niobium(III) nitride (NbN) [Fm-3m, cubic], dilute-limit Rh incorporation; r2SCAN (remark: it replaces N; with a chemical potential of -1.78 eV for the replaced atom); solution energy relative to the elemental solute: 2.67 eV
barium nickel germanide BaNi2Ge2 [Pnma, orthorhombic], dilute-limit Te incorporation; r2SCAN (remark: it replaces Ge; with a chemical potential of -0.98 eV for the replaced atom); solution energy relative to the elemental solute: -1.11 eV
bismuth iridate (Bi2Ir2O7) [Fd-3m, cubic], dilute-limit Si incorporation; r2SCAN (remark: it replaces Bi; with a chemical potential of -1.61 eV for the replaced atom); solution energy relative to the elemental solute: -6.22 eV
nickel hafnium antimonide Ni2HfSb [P6_3/mmc, hexagonal], dilute-limit Mn incorporation; r2SCAN (remark: it replaces Hf; with a chemical potential of -1.78 eV for the replaced atom); solution energy relative to the elemental solute: 0.10 eV